Simulation summary

Calculations on Nb2AlSb3 (space group P-4m2) with r2SCAN meta-GGA yield an average interband ε₂ between 800 and 2500 nm of 17. Calculations on CrMgBi2O6 (space group P-1) with HSE06 hybrid DFT yield a calculated band-gap energy of 1.14 eV. With r2SCAN meta-GGA, we obtain for Ag3SbO4 (space group P4122) a ρ_calc of 7.58 g/cm^3. Calculations on Au2MnZr6 (space group P-62m) with r2SCAN meta-GGA yield an electronic density of states N(EF) with SO coupling of 0.96 per eV per atom. Calculations on PdLi2O2 (space group Immm) with r2SCAN shifted to the HSE06 gap yield a refractive index extrapolated to infinite wavelength of 2.12, a high-frequency relative permittivity of 4.50, an index of refraction n for 589 nm light of 2.20, an optical birefringence (λ → ∞) of 0.249, a double refraction for 589 nm light of 0.274 and an Abbe's number of 18. With r2SCAN meta-GGA, we obtain for ZnCu3Ca4 (space group Pmm2) a minimum Cu–Cu interatomic distance of 2.46 Å, a nearest-neighbour bond length d(Cu–Zn) of 2.49 Å, a nearest-neighbour bond length d(Ca–Cu) of 2.98 Å and a nearest-neighbour bond length d(Ca–Zn) of 3.07 Å. With r2SCAN meta-GGA, we obtain for Ga2CaSrSi2 (space group P63/mmc) a mean atoms-in-molecules (AIM) charge on Sr of 1.35 e, a mean atoms-in-molecules (AIM) charge on Ca of 1.36 e, a mean atoms-in-molecules (AIM) charge on Ga of -0.43 e and a mean atoms-in-molecules (AIM) charge on Si of -0.92 e. Calculations on WNbTa2 (space group Fm-3m) with r2SCAN meta-GGA yield an orbital-resolved DOS at EF for Ta 5d (eV⁻¹ per Ta atom) of 0.77, an orbital-resolved DOS at EF for Nb 4d (eV⁻¹ per Nb atom) of 1.14 and an orbital-resolved DOS at EF for W 5d (eV⁻¹ per W atom) of 0.79. With r2SCAN meta-GGA, we obtain for Hf2ZrNi2Pd2As4 (space group Pm) a nearest-neighbour bond length d(Ni–As) of 2.36 Å, a nearest-neighbour bond length d(Pd–As) of 2.47 Å, a nearest-neighbour bond length d(Zr–As) of 2.60 Å and a nearest-neighbour bond length d(Hf–As) of 2.70 Å. Calculations on Na2MnCO7P (space group P21/m) with r2SCAN+U yield an E_VBM − E_VBM(opposite spin) of 0.98 eV and a conduction band edge splitting ΔEc between spin channels of 2.49 eV. Calculations on BaNiScS3 (space group P-1) with HSE06 hybrid DFT yield a calculated direct gap Eg^dir of 1.35 eV. With r2SCAN+U, we obtain for MnSc2TeO8 (space group Cmmm) a me* of 1.50 m_e. Calculations on Sc2PaIO8 (space group Cmmm) with r2SCAN shifted to the HSE06 gap yield a refractive index extrapolated to infinite wavelength of 2.27, a high-frequency relative permittivity of 5.15, an index of refraction n for 589 nm light of 2.36, an optical birefringence (λ → ∞) of 0.224, a double refraction for 589 nm light of 0.241 and an Abbe's number of 18. With r2SCAN+rVV10, we obtain for Bi2CdYbCs2 (space group P-4m2) a convex hull distance ΔE_hull of 0.0 meV atom⁻¹, a cohesion energy of 2.40 eV/atom, a ρ_calc of 6.72 g/cm^3 and a formation energy per atom including spin-orbit coupling of -0.681 eV/atom. With r2SCAN+U shifted to the HSE06 gap, we obtain for V2O3F2 (space group P-1) a refractive index extrapolated to infinite wavelength of 2.28, a high-frequency relative permittivity of 5.18, an index of refraction n for 589 nm light of 2.52, an optical birefringence (λ → ∞) of 0.298, a double refraction for 589 nm light of 0.399 and a lowest photon energy with direct absorption coefficient α_dir ≥ 1 μm⁻¹ of 2.31 eV. With r2SCAN meta-GGA, we obtain for Ni6Ca3Sb4As2 (space group Immm) an unscreened Drude plasma energy of 3.94 eV, a minimum unscreened plasma energy over polarizations of 2.56 eV, a lowest plasmon energy of 15.38 eV, a solar energy absorption of an opaque layer of 47 %, a luminous transmittance of a 10 nm thick film of 35 % and a hyperbolic bandwidth of 0.00 eV.